Computed values

K2LiGaAs2 (Cmce)
functional: DFT (PBEsol)
formation energy from the elements: -0.6 eV per atom

AuIr2Lu3Mg3 (P-62m)
functional: DFT (PBEsol)
formation energy from the elements: -0.6 eV per atom

Nb2S8SnTi (C2)
functional: HSE06+D3(BJ)
formation energy from the elements: -1.1 eV per atom

FeLiN (Pmn2_1)
functional: DFT (PBEsol)
formation energy from the elements: -0.5 eV per atom

CoTa (Cmcm)
functional: DFT (PBEsol)
formation energy from the elements: -0.2 eV per atom

Se3Te5Zr4 (Pm)
functional: r2SCAN+D3(BJ)
formation energy from the elements: -1.2 eV per atom

PbSSn4Te4 (I4/mmm)
functional: DFT (PBEsol)
formation energy from the elements: -0.3 eV per atom

AuLa2Si2 (C2/m)
functional: WC
formation energy from the elements: -0.8 eV per atom

Al2La3Mg (P4/mmm)
functional: WC
remark: doubtful: it includes the strain energy of another functional's geometry
formation energy from the elements: -0.2 eV per atom

F5HHfK2 (Amm2)
functional: SevenNet-l3i5 (machine-learned potential)
formation energy from the elements: -2.9 eV per atom

PdTa3 (Pm-3n)
functional: DFT (r2SCAN)
formation energy from the elements: -0.2 eV per atom

CaIn2Ir4Sn4 (I-42m)
functional: hybrid DFT (HSE06)
remark: doubtful: it includes the strain energy of another functional's geometry
formation energy from the elements: -0.5 eV per atom

Fe12CoNi3 (Pm-3m)
functional: DFT (r2SCAN)
formation energy from the elements: -0.1 eV per atom

GeSeSnTe (Cc)
functional: MACE-MPA-0 (machine-learned potential)
formation energy from the elements: -0.3 eV per atom

HgPd (P2_13)
functional: WC
remark: doubtful: it includes the strain energy of another functional's geometry
formation energy from the elements: -0.3 eV per atom
expt.: HgPd (P4/mmm): formation enthalpy -11.3 kcal/mol

Al5Co4Rh (P4/mmm)
functional: hybrid DFT (HSE06)
remark: doubtful: it includes the strain energy of another functional's geometry
formation energy from the elements: -0.6 eV per atom

Ag7Cu (P4/mmm)
functional: hybrid DFT (HSE06)
remark: doubtful: it includes the strain energy of another functional's geometry
formation energy from the elements: 0.0 eV per atom

AlMnSi (Pnma)
functional: DFT (LDA)
remark: doubtful: it includes the strain energy of another functional's geometry
formation energy from the elements: -0.4 eV per atom

PtAg (P-3m1)
functional: DFT (r2SCAN)
formation energy from the elements: 0.0 eV per atom

Co8Sc4Ti3Zr (Pm-3m)
functional: DFT (PBEsol)
formation energy from the elements: -0.4 eV per atom

CoGe4NiRu2 (Cm)
functional: PET-OMat-S (machine-learned potential)
formation energy from the elements: -0.2 eV per atom

breyite (CaO3Si) (P-1)
functional: DFT (PBEsol)
formation energy from the elements: -3.1 eV per atom
expt.: formation enthalpy -1635 kJ/mol (triclinic)

AlAs7Ga5In2Sb (Pm)
functional: DFT (PBEsol)
formation energy from the elements: -0.2 eV per atom

MoNiB2 (P21/m)
functional: r2SCAN+rVV10
formation energy from the elements: -0.4 eV per atom

Cd5S4Se (I-4)
functional: hybrid DFT (HSE06)
formation energy from the elements: -0.7 eV per atom

GePtZr2 (P2_1/m)
functional: DFT (r2SCAN)
formation energy from the elements: -1.0 eV per atom

AsMoP3Ta3 (Amm2)
functional: DFT (LDA)
remark: doubtful: it includes the strain energy of another functional's geometry
formation energy from the elements: -0.8 eV per atom

AsIr4S4Sb3 (R3)
functional: hybrid DFT (HSE06)
formation energy from the elements: -0.7 eV per atom

CaNi2Sb2Zr (R3m)
functional: DFT (LDA)
remark: doubtful: it includes the strain energy of another functional's geometry
formation energy from the elements: -0.7 eV per atom

Co5Ir2Rh3 (P3m1)
functional: MACE-MPA-0 (machine-learned potential)
formation energy from the elements: 0.1 eV per atom

La8Al2Ge (C2/m)
functional: hybrid DFT (HSE06)
remark: doubtful: it includes the strain energy of another functional's geometry
formation energy from the elements: -0.3 eV per atom

GeNbSc (P4/nmm)
functional: DFT (LDA)
remark: doubtful: it includes the strain energy of another functional's geometry
formation energy from the elements: -0.7 eV per atom